Calculated properties

DFT-r2SCAN predicts that CrCoNiGa in F-43m has a plasma frequency of 2.17 eV, an rms Fermi velocity ⟨v_F²⟩^(1/2) of 2.15 ×10⁵ m/s, a ρλ of 24.5 ×10⁻¹⁶ Ω m² and a spin polarisation of the current of 76 %.

DFT-r2SCAN predicts that Zr5Co2In4 in Pbam has a plasma frequency of 1.82 eV, an rms Fermi velocity ⟨v_F²⟩^(1/2) of 2.96 ×10⁵ m/s, a ρλ of 48.5 ×10⁻¹⁶ Ω m², a min. plasma freq. of 0.88 eV, a maximum Drude plasma frequency of 2.73 eV and a resistivity–mean free path product along the best axis of 23.1 ×10⁻¹⁶ Ω m².